First-principles data

interstitial H at the (211) twin boundary in C11b WSi₂, A = 0.85 nm² per solute
functional: PBEsol
remark: not checked against measurements
most negative segregation energy from an interstitial site in bulk WSi₂ (negative if segregation is favoured): -0.82 eV